MACE-MPA-0 (machine-learned potential) run on ordered CdS0.2Te0.8 (100) (I-4m2), 4.5 Å slab finished: surface energy σ = 0.15 J/m²